DFT results

[r2SCAN+rVV10] (101) surface of α-cristobalite SiO2 with 4.9 Q³ silanols/nm², band of the Si-O stretch of OH bonded to Hf and Si (mixed with the torsion of OH bonded to Si; 2 modes per cell) at the reacting site before the step Hf-O-H* + GaMe3 → Hf-O-GaMe2* + CH4 (earlier: HfCl4 binds at O-H and loses Cl as HCl, then H2O replaces the grafted group's Cl with OH, releasing HCl (three times)), lateral cell size 1.6 nm² (remark: such values missed their lab check in r2SCAN+rVV10): harmonic wavenumber of the band's lowest mode = 839 cm-1, harmonic wavenumber of the band's highest mode = 857 cm-1, harmonic wavenumber (as seen by a field normal to the surface) = 856 cm-1, harmonic wavenumber (as seen by a field parallel to the surface) = 841 cm-1